Simulation summary

Compound & Method & Remark & Result \\
\hline
a-B₀.₅₆La₀.₃₇Si₀.₀₇O₀.₉₃N₀.₄ & r2SCAN+rVV10 & a learned potential made the glass & volumetric mass density 4.383 g/cc; E 68.4 GPa; average coordination number of the cations 4.72; average bond length 2.110 Å; formation energy E_f -2.54 eV per atom \\
a-La₂O₃-TiO₂-ZrO₂ (molar ratio 33.3:56:10.7) & r2SCAN+rVV10 & a learned potential made the glass & volumetric mass density 5.346 g/cc; E 97.7 GPa; average coordination number of the cations 6.51; average bond length 2.283 Å; formation energy E_f -3.62 eV per atom \\
a-Te₃₅As₂₅Sb₂₅P₁₅ & r2SCAN+rVV10 & a learned potential made the glass & volumetric mass density 5.391 g/cc; E 24.3 GPa; mean coordination 2.74; average bond length 2.669 Å; formation energy E_f 0.0916 eV per atom \\
a-Hf₀.₈₃Lu₀.₁₂La₀.₀₅O₀.₇₇N₀.₇₇ & r2SCAN+rVV10 & a learned potential made the glass & volumetric mass density 9.785 g/cc; E 153 GPa; average coordination number of the cations 5.81; average bond length 2.170 Å; formation energy E_f -2.69 eV per atom \\
Ni₂₅P₂₅W₅₀ metallic glass & DFT (r2SCAN) & a learned potential made the glass & volumetric mass density 13.73 g/cc; mean coordination 11.5; average bond length 2.666 Å; formation energy E_f -0.0358 eV per atom \\
a-ZnO-Al₂O₃ (molar ratio 88.9:11.1) & r2SCAN+rVV10 & a learned potential made the glass & volumetric mass density 4.965 g/cc; E 94.5 GPa; average coordination number of the cations 4.14; average bond length 1.939 Å; formation energy E_f -1.93 eV per atom \\
amorphous Si95Mg5 oxynitride with 17% N & r2SCAN+rVV10 & a learned potential made the glass & volumetric mass density 2.507 g/cc; E 104 GPa; average coordination number of the cations 4.02; average bond length 1.672 Å; formation energy E_f -2.57 eV per atom \\
a-Si₀.₆₉Al₀.₃₁O₁.₅₃N₀.₂₁ & r2SCAN+rVV10 & a learned potential made the glass & volumetric mass density 2.501 g/cc; E 88.7 GPa; average coordination number of the cations 4.02; average bond length 1.683 Å; formation energy E_f -2.72 eV per atom \\
amorphous Ge35S65 & a learned potential & - & volumetric mass density 2.664 g/cc; number density (ρN) 34.68 atoms/nm³; mean coordination number ⟨r⟩ 2.686 \\
a-Se₆₆Te₂₉Ge₅ & r2SCAN+rVV10 & a learned potential made the glass & volumetric mass density 4.767 g/cc; E 14.1 GPa; mean coordination 2.19; average bond length 2.505 Å; formation energy E_f 0.0535 eV per atom \\
amorphous Fe50Ni33P17 & DFT (r2SCAN) & a learned potential made the glass & volumetric mass density 7.614 g/cc; mean coordination 12.2; average bond length 2.530 Å; formation energy E_f -0.135 eV per atom \\
Co₅₀Fe₃₆B₇Zr₇ metallic glass & DFT (r2SCAN) & a learned potential made the glass & volumetric mass density 8.016 g/cc; mean coordination 12.4; average bond length 2.553 Å; formation energy E_f 0.0159 eV per atom \\